{"formula": "beta-Ga2O3", "sg": "C2/m", "case": "S on O's site next to a vacancy of Ga, on the Ga site with 4 O neighbours at a mean 1.84 Å and the O site with 4 Ga neighbours at a mean 2.01 Å, net spin 1 μB at charge +2 and 0 μB at charge +1, in a metastable form at charge +2 and +1", "xc": "DD-r2SCAN", "remark": "it has rearranged away from the named sites; one charge is never the lowest (negative U); the same atoms are lower as another defect", "mass-weighted structural difference ΔQ = (Σ mi ΔR_i²)^½ between charge states +2 and +1 [amu^½ Å]": 2.86, "maximum atomic displacement between charge states +2 and +1 [Å]": 0.19}
{"formula": "cubic AlSb (aluminium antimonide)", "sg": "No. 216", "case": "Al primary knock-on atom (PKA), bonded to 4 Sb, 144-atom cell at 0 K, kicked along [-1 -0.72 0.65], 11° from pointing at a bonded neighbour, on a line that passes 0.5 Å from the Sb atom 2.6 Å ahead, one trajectory after a recoil of 18.8 eV", "xc": "HSE06 on r2SCAN geometries", "remark": "not checked against measurements", "maximum potential energy along the trajectory relative to the perfect crystal [eV]": 14.76}
{"formula": "(101) surface of α-cristobalite SiO₂ with 4.9 Q³ silanols/nm²", "case": "band of the O-C stretch of CH3 bonded to O (the 3rd highest in wavenumber of 3 such; one mode per cell) at the reacting site before the step O-Hf(OMe)3* + H2O → O-Hf(OH)(OMe)2* + MeOH (earlier: Hf(OMe)4 monomer binds at O-H and loses OMe as MeOH), 1.6 nm² cell", "xc": "rev-vdW-DF2", "remark": "such values missed their lab check in r2SCAN+rVV10", "harmonic wavenumber [cm-1]": 1035}
{"formula": "amorphous In-Ga oxide (In:Ga = 1:2)", "case": "Ga atom (bonded to 4 O; 2.88 Å from the defect) at an O vacancy holding one H (charge -1; as H on metal; the missing O was bonded to 3 Ga; nearest metals Ga at 1.6 Å, In at 2.2 Å, Ga at 2.3 Å, Ga at 2.9 Å and Ga at 3.4 Å)", "xc": "r2SCAN meta-GGA", "remark": "such values missed their lab check; a learned potential made the glass; metals trap two of the electrons, and in HSE06 such forms are almost never as stable as charge +1", "NQCC C_Q for Ga-71 [MHz]": 14.7, "asymmetry parameter of the nuclear quadrupole interaction": 0.69}
{"formula": "pristine tungsten (110) substrate", "case": "Ru atom (bonded to 6 C, and to 4 W of the surface) of intact adsorbed Ru(EtCp)2, coverage 0.88 per nm²", "xc": "PBEsol ΔSCF on r2SCAN+rVV10 geometries", "remark": "its lab check passed, but had no case like this; partly dissociated, with a bond stretched by over 18%; its calibration, in a metal, may not carry over; less sure for a transition metal in a compound", "EB(Ru 3d5/2) (EF = 0, calibrated to one experimental line) [eV]": 279.94}
{"formula": "zinc-blende InP", "sg": "F-43m", "case": "C on P's site next to Se on P's site, charge 0, atom: C with 4 In at 2.20 to 2.24 Å, part of the defect", "xc": "r2SCAN ΔSCF", "remark": "such values missed their lab check; one k-point can split like atoms by about 0.3 eV", "C 1s XPS chemical shift vs. C on the P site (q = -1) [eV]": 0.30, "initial-state component of the C 1s XPS chemical shift, referenced to carbon substituting for phosphorus in the -1 charge state [eV]": 0.29, "C 1s XPS shift due to final-state effects (referenced to carbon substituting for phosphorus in the -1 charge state) [eV]": 0.01}
{"formula": "reaction Si(OH)₃-SiH₂PH₂ + HF₂⁻ in water that cleaves the Si-Si bond (cluster model of P-doped silicon)", "case": "3 further explicit waters, etchant at 1 mol/L, associative path", "xc": "PBE0-D3(BJ)/SMD//B3LYP-D4", "remark": "this method missed its lab check; the change with temperature is unreliable", "log10 of the reaction rate per bond in 1/s from the Eyring equation at 80 °C with 1 M etchant": 2.6}
{"formula": "c-CeO₂(110) (fluorite, Fm-3m, free-standing slab, 8 cation layers)", "case": "with 2 H2O taken up on each face per 42 Å² cell", "xc": "PBEsol on r2SCAN+rVV10 geometries", "remark": "not checked against measurements; sensitive to the arrangement of H", "absolute difference in E_vac between the top and bottom surfaces [eV]": 0.02}
{"formula": "4H-carborundum", "case": "complex formed by titanium substituting for silicon and a silicon-on-carbon antisite defect (Ti_Si–Si_C), 4H polytype, charge +3, spin 1/2, on the quasi-cubic site of C and the quasi-cubic site of Si, about Cs symmetry, nucleus: Si with 4 C at 1.85 to 1.92 Å, 2.81 Å from the atom with the most spin, mean of 2 alike", "xc": "HSE06 hybrid DFT", "remark": "the ground state is unsure; the isotropic part lacks core polarization", "A_iso(²⁹Si) [MHz]": -10.4, "²⁹Si anisotropic hyperfine parameter b (with A∥ = a + 2b) [MHz]": -0.36}
{"formula": "amorphous Si:H at 10 at.% H concentration (cell composition H₁₂Si₁₀₈)", "case": "reaction Si-Si + H2S → Si-SH + H-Si of one molecule with one Si-Si bond, at one 2.39 Å bond picked for a low transition state, with the attacked Si bonded to 4 Si, and the leaving Si to 4 Si at angles of 94°, 120° and 124° to the bond", "xc": "PBE0-D3(BJ) on r2SCAN+rVV10 geometries", "remark": "barely checked against measurements; a learned potential made the glass; other bonds change too; some cells of the glass have a lower form; probably about 0.2 eV too low, to judge by coupled cluster on molecules", "relative TS energy ΔETS (w.r.t. the gas-phase reactant and guest-free glass) [eV]": 0.66}
{"formula": "Si dangling bond back-bonded to three O atoms near the SiO₂/Si(001) interface", "case": "3.1 Å into the amorphous SiO2 from interface 1, total charge 0, reaction: Si-Cl + H2O → Si-OH + HCl", "xc": "RPBE", "remark": "one path at one site in one model; the reactants have a lower arrangement; the products have a lower arrangement; not checked against measurements", "reaction energy (negative = exothermic) [eV]": -0.60}
{"formula": "aqueous conversion of [Sc(C6H5O7)(H2O)4] (distorted pentagonal bipyramidal, singlet, ligand bound by 1 alcohol O and 2 carboxyl O, protonated at carboxyl O) to [Sc(C6H5O7)(H2O)3] (octahedral, singlet, ligand bound by 1 alcohol O and 2 carboxyl O, protonated at carboxyl O)", "case": "balanced by liquid water; ligand, in any protonation state: citrate", "xc": "LC-ωPBE-D3(BJ)/SMD//B3LYP-D4 with no outer waters", "remark": "not checked against measurements", "change in standard Gibbs free energy at 25 °C [kJ mol⁻¹]": -5.9}
{"formula": "amorphous In-Zn oxide (In:Zn = 1:3)", "case": "Zn atom (bonded to 4 O; 3.29 Å from the defect) at two interstitial H from a split H2 (charge 0; as one H on metal and a hydroxyl; the metals nearest to either H are Zn at 1.6 Å, Zn at 1.7 Å, Zn at 2.5 Å, Zn at 2.5 Å and In at 2.7 Å)", "xc": "r2SCAN meta-GGA", "remark": "such values missed their lab check; a learned potential made the glass; includes a lasting rearrangement of the glass", "electric quadrupole interaction constant C_Q(⁶⁷Zn) [MHz]": 21.0, "asymmetry parameter of the nuclear quadrupole interaction": 0.65}
{"formula": "cubic BN (boron nitride)", "sg": "No. 216", "case": "complex formed by a boron vacancy defect and oxygen substituting for nitrogen (Vac_B–O_N), charge -1, spin 1/2, about Cs symmetry, nucleus: N with 4 B at 1.56 to 1.59 Å, 2.44 Å from the atom with the most spin, mean of 2 alike", "xc": "HSE06 hybrid DFT", "atomic p spin population ρp (PAW sphere) [electrons]": 0.030}
{"formula": "the reaction SiH3Cl* → SiH2Cl* + H* on Si-terminated tetragonal WSi2(112) precovered with 8.0 Cl per nm²", "case": "1.24 nm² cell", "xc": "rev-vdW-DF2", "remark": "not checked against measurements; the surface itself rearranges; the layer rearranges into a lower form than its reference; the layer rearranges into a higher form than its reference, and a lower one may exist; the layer has a lower arrangement that the search missed; may include a further rebuilding of the surface", "ΔE_rxn (species adsorbed separately) [eV]": 0.14}
{"formula": "gas-phase protolysis SiH3N(CH3)2 + (CH3)3CNH2 → SiH2(N(CH3)2)(NHC(CH3)3) + H2", "xc": "ωB97X-D3(BJ)", "ΔrS(298 K, 1 bar) [J/(mol K)]": -57.8, "reaction zero-point energy change ΔE_ZPE [kJ mol⁻¹]": -18.1}
{"formula": "Nb4N3", "sg": "I4/mmm", "case": "Zr on Nb's site, the lowest of the inequivalent sites", "xc": "r2SCAN meta-GGA", "remark": "not checked against measurements", "solution energy of Zr relative to bulk Zr and bulk Nb [eV]": -1.14}
{"formula": "a shorted capacitor of polar (Pca21) HfO2 (001) between Ti-ended TiN(111) electrodes", "case": "8 cation planes thick, rock-salt TiN strained to fit the film, abrupt single-domain model, polarization counted from cubic fluorite, with 1 O removed for each outermost cation at its top interface, polarized away from the top interface", "xc": "RPBE on r2SCAN+rVV10 geometries", "remark": "the same calculation in HSE06 missed its lab check", "EC − EF at the interface that the polarisation points away from [eV]": 1.24, "electron injection barrier at the electrode to which the polarization points [eV]": 1.23, "depth of the valence-band maximum below the electrode Fermi level (P away from the interface) [eV]": 3.32, "hole barrier height for polarization directed toward the interface [eV]": 3.34}
{"formula": "C vacancy with added 3 H near the interface of nitrided SiO2 on the polar faces of 4H-SiC", "case": "3.8 Å into the 4H-SiC from interface 1, the Si face, (0001), of 4H-SiC against nitrided SiO2", "xc": "HSE06 hybrid DFT", "remark": "one site in one model; not checked against measurements", "binding energy (positive if bound) relative to 3 free H atoms (Fermi level at the CBM of 4H-SiC) [eV]": 6.43}
{"formula": "pristine tantalum (110) substrate", "case": "surface Ta atom (bonded to 10 Ta, and to Cl and Si of the adsorbate; 0.1 Å above the adsorbate-free surface's top heavy atom) beside reacted Si2Cl6 (split into ClSi (on Ta), 5 × Cl (on Ta) and Si (on Ta)), coverage 0.81 per nm²", "xc": "PBEsol ΔSCF on r2SCAN+rVV10 geometries", "remark": "its lab check passed, but had no case like this; other products may be lower", "EB(Ta 4f7/2) (EF = 0, calibrated to one experimental line) [eV]": 22.13, "Ta 4f7/2 chemical shift referenced to the substrate's own Ta 4f7/2 line [eV]": 0.56}
{"formula": "Mo interface diffusion at the Ru(0001) ∥ TiN(111) CSL interface (N termination)", "case": "matched at 16:13 surface cells, rotated by 13.9°, TiN strained by 0.3% and 0.3%", "xc": "r2SCAN meta-GGA", "remark": "this method missed its lab check; an idealized interface", "segregation energy relative to the most stable site in bulk Ru (negative = favourable) [eV]": -1.00}
{"formula": "the reaction HfHCp(NH)* → HfH(Cp)* + NH* on Hf/N-terminated HfN(100)", "xc": "r2SCAN+rVV10//rev-vdW-DF2", "remark": "the same calculation in rev-vdW-DF2 missed its lab check", "energy barrier for the surface reaction from the adsorbed initial state [eV]": 2.34}
{"formula": "GaN(0001) with Cl:Ga(top) = 3:4", "case": "etch step *GaCl + *N + HF(g) + HF(g) → *GaCl-F + *N-H + HF(g), where F is shared with Ga and Ga (HF splitting its H-F bond over GaCl and N, with a second HF as the proton's relay), at a site where one N atom starts bonded to Ga at 1.93, Ga at 1.94, Ga at 1.95, Ga at 1.98 Å, 1.05 nm² cell", "xc": "RPBE//r2SCAN+rVV10", "remark": "not checked against measurements; a better way to the gas may need less; other bonds change too; the polar slab has an unscreened field; the product isn't quite the equation's", "reaction energy of the product desorption step [eV]": -0.39}
{"formula": "the reaction CHCHCHCHCHCH* → CHCHCHCCHCH* + H* on Rh(100)", "xc": "harmonic transition-state theory on optB88-vdW//rev-vdW-DF2", "remark": "the same calculation in rev-vdW-DF2 missed its lab check on barriers", "log₁₀ of the forward rate constant kf (s⁻¹) at 200 °C": 7.8, "log₁₀ of the forward rate constant kf (s⁻¹) at 300 °C": 8.8, "log₁₀ of the forward rate constant kf (s⁻¹) at 400 °C": 9.5, "log10 of the backward rate constant in site⁻¹ s⁻¹ at 300 °C and unit coverages": 7.5}